{"formula": "gaseous Ti(GeH3)(NMe2)3", "xc": "PBE0-D3(BJ)", "Ti-L bond length (L bound through Ge) [Å]": 2.624, "Ti-L bond length (L bound through N) [Å]": 1.875, "intrinsic atomic orbital charge on the central Ti [e]": 1.19, "q(Ti) of the central atom from Bader analysis [e]": 1.95}